Compound & Symmetry & Method & Quasiparticle band narrowing at the Fermi energy (G₀W₀ on top of r²SCAN) [%] & r2SCAN+G0W0 occupied QP bandwidth [eV] & Quasiparticle renormalization factor Z at EF from G₀W₀ on top of r²SCAN \\
\hline
CdI2-type hafnium(IV) telluride & - & G0W0@r2SCAN & -14 & 5.52 & 0.716 \\
orthorhombic SnTa2Se4 & Imm2 & G0W0@r2SCAN & 0.00 & 8.99 & 0.678 \\
Hf2Se3 & Cc & G0W0@r2SCAN & -1 & 7.58 & 0.692 \\
rock-salt zinc monoselenide & - & G0W0@r2SCAN & -13 & 6.23 & 0.696 \\
hexagonal InTaS2 & P-6m2 & G0W0@r2SCAN & 2 & 8.38 & 0.697 \\
cubic Ba3Bi4O12 & Im-3m & G0W0@r2SCAN & -9 & 13.21 & 0.685 \\
tetragonal BaNb4O6 & P4/mmm & G0W0@r2SCAN & -1 & 8.91 & 0.657 \\
hexagonal Ta3S4 & P63/m & G0W0@r2SCAN & -3 & 8.52 & 0.682 \\
tetragonal Hf2Ge & I4/mcm & G0W0@r2SCAN & 1 & 11.95 & 0.714 \\
orthorhombic BaAl2Ge2 & Pnma & G0W0@r2SCAN & -8 & 6.40 & 0.726 \\
trigonal Ti3Se2S4 & P3m1 & G0W0@r2SCAN & -26 & 5.80 & 0.65 \\
C49 hafnium disilicide & Cmcm & G0W0@r2SCAN & 1 & 13.23 & 0.743 \\
tetragonal CsBa2Bi2O7 & I4/mmm & G0W0@r2SCAN & -11 & 6.18 & 0.619 \\
InSn2S4 & Cmmm & G0W0@r2SCAN & -6 & 9.01 & 0.71 \\
tetragonal lead diselenide & I4/mcm & G0W0@r2SCAN & -20 & 6.10 & 0.751 \\
K3SrNb4O12 & Im-3m & G0W0@r2SCAN & 2 & 0.42 & 0.656 \\
cubic Li2HgBi & Fm-3m & G0W0@r2SCAN & 0.00 & 6.22 & 0.742 \\
Ba2Cd3Bi4 & Cmce & G0W0@r2SCAN & -2 & 5.44 & 0.711 \\
trigonal LiHfSe2 & P-3m1 & G0W0@r2SCAN & 2 & 1.09 & 0.666 \\
rhombohedral Sr2Ta15O32 & R-3 & G0W0@r2SCAN & -19 & 0.09 & 0.658 \\
tetragonal Ba5GeBr4 & I4/m & G0W0@r2SCAN & 2 & 1.84 & 0.65 \\
TlSn4S8 & C2/m & G0W0@r2SCAN & -3 & 0.52 & 0.598 \\
tetragonal Nb5Se4 & I4/m & G0W0@r2SCAN & 2 & 7.73 & 0.713 \\
monoclinic Ba5SnI5 & C2/m & G0W0@r2SCAN & -4 & 0.42 & 0.604 \\
trigonal SbSe2 & P-3m1 & G0W0@r2SCAN & -2 & 5.98 & 0.683 \\
tetragonal Ba5SbI4 & I4/m & G0W0@r2SCAN & 1 & 1.04 & 0.682 \\
cubic BaTaO3 & Pm-3m & G0W0@r2SCAN & 8 & 1.12 & 0.654 \\
tetragonal HfSiS & P4/nmm & G0W0@r2SCAN & -4 & 12.48 & 0.745 \\
tetragonal KBaTa2O6 & P4/mmm & G0W0@r2SCAN & 5 & 0.72 & 0.653 \\
tetragonal In4GeS3 & I4/mmm & G0W0@r2SCAN & -2 & 7.58 & 0.74 \\
tetragonal In11S16 & P-4m2 & G0W0@r2SCAN & -6 & 1.29 & 0.658 \\
rock-salt hafnium(IV) carbide & - & G0W0@r2SCAN & -4 & 6.30 & 0.739 \\